Computed values

amorphous MoO<sub>3</sub> surface bearing 4.1 OH groups per square nanometer, a model of the native oxide on Mo metal, HfCl4 adsorbed on a full inhibitor layer of ethanol (bound by EtOH + OH* → C2H5O* + H2O; 3.4 per nm²), 1.46 nm² supercell by r²SCAN+rVV10 (remark: one patch of a glass that a learned potential made) -> shortest distance from the molecule's Cl to the surface's Mo 2.53 angstrom, shortest distance from the molecule's Hf to the surface's O 2.06 angstrom, Δz of the precursor's Hf from the undisturbed layer's top heavy atom, positive above it -0.9 angstrom, net Bader charge of the adsorbed molecule 0.01 e